Crystal, Symmetry, Method, Result, lab value
Pb2GaSbO6, R3, r2SCAN+rVV10, heat of formation -1.61 eV/atom, -
triclinic Mn3O4Zn, P-1, r2SCAN+U, largest local moment 4.02 μB; saturation magnetic polarisation Js 0.00 T; ferromagnetic stabilization energy relative to the lowest competing magnetic order -100 meV per magnetic atom, -
monoclinic Co2O5Sr2, Pm, r2SCAN+U, heat of formation -2.04 eV/atom, -
orthorhombic GdO6U2, Imm2, r2SCAN+U, mean atomic volume 13.3 Å3/atom, -
spinel zinc ferrite, -, r2SCAN meta-GGA, computed band-gap energy 1.31 eV, band gap = 1.92 eV (spinel)
trigonal BiLiTe2, P3m1, HSE06 hybrid DFT, computed direct gap Eg^dir 1.99 eV, -
hexagonal Br2LiSc, P6_3/mmc, r2SCAN meta-GGA, G 31.2 GPa; Young's modulus E 75 GPa, -
trigonal Ca2FeO3, P-3m1, r2SCAN+U, theoretical density 4.11 g/cm^3; decomposition energy (negative if stable) 39 meV atom⁻¹, -